DFT results

- tetragonal WFeCo3Cu3 (space group #115): MACE-MPA-0 (machine-learned potential) formation energy from the elements 0.16 eV per atom
- rhombohedral Li2ZrWO6 (space group #146): PBEsol formation energy from the elements -2.63 eV per atom